Computed values

Compound, Case, Method, Remark, "log10 reaction rate (s⁻¹ per free site, from gas, 1 Torr, 25 °C)", "log10 reaction rate (s⁻¹ per free site, from gas, 1 Torr, 250 °C)", "log10 reaction rate (s⁻¹ per free site, from gas, 1 Torr, 600 °C)", log base 10 of the per-second reaction rate constant of the adsorbed species at 25 °C, log base 10 of the per-second reaction rate constant of the adsorbed species at 250 °C, log base 10 of the per-second reaction rate constant of the adsorbed species at 600 °C
dimerized Si(100)-(2×1) with one terminal Si-H bond per dimer atom, "etch step (*Si)2(*SiH)SiF + HF(g) → (*Si)(*SiH)SiF2 + *SiH (HF breaking the Si-Si back bond; doped with As; As in place of a subsurface Si, two bonds from the site), simulation cell of 1.18 nm²", transition-state theory on r2SCAN+rVV10, "this method missed its lab check on barriers; a lower path may exist; a state is metallic, and so sensitive to the k-mesh; for very heavy doping, and the dopant's effect is uncertain by about 0.1 eV", -15.5, -7.5, -3.1, -12.1, -1.6, 4.0